First-principles data

We ran PET-OMat-S (machine-learned potential) on CoIrMn2Rh2Si2 [#115] and found that its volume per atom is 12.9 A^3/atom. We ran DFT (PBEsol) on As2MnY6 [#189] and found that its volume per atom is 24.0 A^3/atom. We ran DFT (r2SCAN) on Cd2HgS5Zn2 [#8] and found that its volume per atom is 23.0 A^3/atom. When IrNaS2 [#164] is calculated with DFT (r2SCAN), the volume per atom is 17.9 A^3/atom. When Y2IrSi [Amm2] is calculated with DFT (r2SCAN), the volume per atom is 22.0 A^3/atom. When Fe3Pd5 [#65] is calculated with EAM (force field), the volume per atom is 13.7 A^3/atom. We ran PET-OMat-S (machine-learned potential) on Cu3NiRu2W2 [#69] and found that its volume per atom is 13.3 A^3/atom. When B6HfTa4 [#10] is calculated with DFT (r2SCAN), the volume per atom is 10.9 A^3/atom. When Pt4SSe3 [#2] is calculated with hybrid DFT (HSE06), the volume per atom is 18.9 A^3/atom. When Ag4Al5 [#2] is calculated with MACE-MPA-0 (machine-learned potential), the volume per atom is 16.6 A^3/atom. When CoFeNi6Pt6 [#8] is calculated with SevenNet-0 (machine-learned potential), the volume per atom is 13.1 A^3/atom. When V3Ni [Pm-3n] is calculated with DFT (r2SCAN), the volume per atom is 12.5 A^3/atom.